DFT results

Compound  Symmetry  Functional  Result
LaPdIn5  P4/mmm  r2SCAN  resistivity times mean free path along worst axis 18.6 ×10⁻¹⁶ Ω m²
Ti2Ni5Ir  Pbam  r2SCAN  resistivity times mean free path along worst axis 26.4 ×10⁻¹⁶ Ω m²; spin polarisation of current -6 %
In2SnBi2  C2/m  r2SCAN+rVV10  resistivity times mean free path along worst axis 10.4 ×10⁻¹⁶ Ω m²
CuMnSe2  P-4m2  r2SCAN  resistivity times mean free path along worst axis 25.0 ×10⁻¹⁶ Ω m²; spin polarisation of current 100 %
Ta2Pd4Pt  C2/m  r2SCAN  resistivity times mean free path along worst axis 27.6 ×10⁻¹⁶ Ω m²
ZrNi15Si4  P4/mmm  r2SCAN  resistivity times mean free path along worst axis 49.4 ×10⁻¹⁶ Ω m²
BaNi2Sn  R-3m  r2SCAN  resistivity times mean free path along worst axis 103 ×10⁻¹⁶ Ω m²
Mn6Co5Ru  Immm  r2SCAN  resistivity times mean free path along worst axis 15.4 ×10⁻¹⁶ Ω m²; spin polarisation of current 33 %
Sc3Hf4N8  C2/m  r2SCAN  resistivity times mean free path along worst axis 30.1 ×10⁻¹⁶ Ω m²
Mn2Pd3Au4  C2/m  r2SCAN  resistivity times mean free path along worst axis 20.5 ×10⁻¹⁶ Ω m²
Au2AlSn  P21/m  r2SCAN  resistivity times mean free path along worst axis 15.9 ×10⁻¹⁶ Ω m²
SrAgGa  P63/mmc  r2SCAN  resistivity times mean free path along worst axis 12.7 ×10⁻¹⁶ Ω m²
MnFeNi4  C2/m  r2SCAN  resistivity times mean free path along worst axis 11.1 ×10⁻¹⁶ Ω m²; spin polarisation of current 71 %
CuPtSnS4  Imma  r2SCAN  resistivity times mean free path along worst axis 34.6 ×10⁻¹⁶ Ω m²
DyNi3Al9  R32  r2SCAN  resistivity times mean free path along worst axis 32.8 ×10⁻¹⁶ Ω m²
Ca3Ir2B  C2/c  r2SCAN  resistivity times mean free path along worst axis 46.8 ×10⁻¹⁶ Ω m²